{"compound": "Ca5Ta4O15", "space_group": "P-3m1, no. 164", "method": "r2SCAN shifted to the HSE06 gap", "energy at which direct absorption first reaches 1 per micrometre [eV]": 5.21, "calculated energy difference ΔE (absorption onset minus band gap) [eV]": 0.67, "energy at which direct absorption first reaches 10 per micrometre [eV]": 5.47, "direct-transition absorption coefficient α(589 nm) [per μm]": 0.00, "ideal PCE at 0.5 μm absorber thickness (direct transitions only) [%]": 0.0}
{"compound": "PuBr5Cl", "space_group": "Cm, no. 8", "method": "r2SCAN+rVV10", "occupation n_6d per Pu atom": 2.3, "occupation n_5f per Pu atom": 5.0, "centre of gravity of the occupied Pu 5f states with respect to the Fermi energy [eV]": -1.36, "occupation n_4p per Br atom": 5.1, "centre of gravity of the occupied Br 4p states with respect to the Fermi energy [eV]": -1.77, "occupation n_3p per Cl atom": 5.3}
{"compound": "La2Ga2Te", "space_group": "R-3m, no. 166", "method": "r2SCAN+rVV10", "bare Drude plasma energy [eV]": 2.19, "minimum Drude plasma frequency over polarization directions [eV]": 2.06, "lowest plasmon excitation energy [eV]": 13.74, "solar absorptance α_s (opaque) [%]": 55, "daylight transmission at 10 nm thickness [%]": 31, "width of the hyperbolic frequency range [eV]": 0.00}
{"compound": "ZrRhGe2", "space_group": "Pbam, no. 55", "method": "r2SCAN meta-GGA", "ε_1 at 633 nm": 7.6, "ε_2 at 633 nm": 19}
{"compound": "TaNi6Zn", "space_group": "P-6m2", "method": "r2SCAN meta-GGA", "reflectance (λ = 450 nm) [%]": 57, "reflectance (λ = 550 nm) [%]": 59, "reflectance (λ = 633 nm) [%]": 63, "reflectance (λ = 650 nm) [%]": 63}
{"compound": "PbSnTeO6", "space_group": "P-31c, no. 163", "method": "r2SCAN + spin-orbit coupling", "valence-band spin splitting Δ_v [meV]": 0.00, "valence-band linear Rashba/Dresselhaus spin-splitting coefficient [eV Å]": 0.00, "conduction band spin-splitting energy [meV]": 0.00, "conduction-band spin-splitting constant α [eV Å]": 0.00}
{"compound": "Mg3CoAl3Ge2", "space_group": "P-62m, no. 189", "method": "r2SCAN meta-GGA", "resistivity–mean free path product along the worst axis [×10⁻¹⁶ Ω m²]": 45.0}
{"compound": "Li3Ca2PaS6", "space_group": "C2/m, no. 12", "method": "r2SCAN meta-GGA", "enthalpy of formation [eV per atom]": -1.95}
{"compound": "La6BiAs3Te2", "space_group": "C2/m, no. 12", "method": "r2SCAN+rVV10", "centre of gravity of the occupied Bi 6p states with respect to the Fermi energy [eV]": -1.99, "occupation n_4s per As atom": 1.5, "centre of gravity of the occupied As 4s states with respect to the Fermi energy [eV]": -10.51, "occupation n_4p per As atom": 3.8, "centre of gravity of the occupied As 4p states with respect to the Fermi energy [eV]": -2.56, "occupation n_5s per Te atom": 1.6}
{"compound": "TmPtSn", "space_group": "P-62m, no. 189", "method": "r2SCAN meta-GGA", "distance between the nearest platinum and tin atoms [Å]": 2.77, "distance between the nearest thulium and platinum atoms [Å]": 3.00}
{"compound": "SrZr4(AsO4)6", "space_group": "R-3, no. 148", "method": "r2SCAN meta-GGA", "CBM effective mass [m_e]": 3.70}
{"compound": "Na4CrIr3S8", "space_group": "R-3m, no. 166", "method": "r2SCAN meta-GGA", "volume per atom [Å³/atom]": 17.8}